DFT results

| compound | case | functional | remark | energy of the heaped or upright form less the flat-lying form [eV] |
|---|---|---|---|---|
| Ta_3 supported on β-Si$_{3}$N$_{4}$ (10$\bar{1}$0) with 4.5 NH$_{2}$ per nm² and 4.5 NH per nm² | unreacted with the surface | r²SCAN+rVV10 | this method missed its lab check; may include a change of the surface itself; rests on an intact structure that is metastable against reacting with the surface; the flat form isn't level | 0.79 |
| cluster of 6 Pt atoms on the bare TiC(100) surface | unreacted with the surface | GGA-PBEsol | the same calculation in r2SCAN+rVV10 missed its lab check; a larger cell may hold a lower, longer shape | -0.22 |
| 2-atom Sn nanocluster on the Si(100)-(2×1) surface whose dimer atoms are each terminated by one H | unreacted with the surface | HSE06+D3(BJ)//r²SCAN+rVV10 | the same calculation in r2SCAN+rVV10 missed its lab check; rests on an intact structure that is metastable against reacting with the surface; the flat form isn't level | 0.64 |
| Zn_6 on monolayer h-BN | unreacted with the surface | RPA@PBEsol//r²SCAN+rVV10 | a larger cell may hold a lower, longer shape; not checked against measurements; its convergence wasn't tested | -0.22 |
| 4-atom zinc nucleus on the surface of monolayer MoS$_{2}$ | unreacted with the surface | rev-vdW-DF2 | the same calculation in r2SCAN+rVV10 missed its lab check | -0.03 |
| cluster of 4 Ni atoms on the bare RuO$_{2}$(110) surface | unreacted with the surface | GGA-PBEsol | the same calculation in r2SCAN+rVV10 missed its lab check; the program warned about an electronic state; the slab's magnetism may be an artefact | 0.61 |
| cluster of 5 Fe atoms on the bare GaAs(110) surface | unreacted with the surface | rev-vdW-DF2 | the same calculation in r2SCAN+rVV10 missed its lab check; a larger cell may hold a lower, longer shape; rests on an intact structure that is metastable against reacting with the surface; the heaped form may be barely stable, or a saddle; its magnetic state differs between methods; the flat form isn't level | -0.49 |
| adsorbed W_6 cluster on the clean (001) surface of C54-type TiSi$_{2}$ | unreacted with the surface | RPBE | the same calculation in r2SCAN+rVV10 missed its lab check; rests on an intact structure that is metastable against reacting with the surface; the thin slab distorts; the surface is metastable, as it has a lower form | -0.45 |